Computed values

Crystal, Symmetry, System, Theory, Remark, "Defect level E(0/-1) − Ev, (001) biaxial strain of -2% [eV]"
anatase TiO2, I41/amd, "substitutional iron on the titanium site, ground-state structure at each charge state q", HSE06, the supercell may bias an open shell's anisotropy; it may have changed its form; not checked against measurements, 1.286
ZrHfO4, Pc, "substitutional fluorine on the oxygen site, ordered phase of the alloy, minimum-energy defect configuration at each q", HSE06, the supercell may bias an open shell's anisotropy; a charge isn't stable at this strain; not checked against measurements, 5.242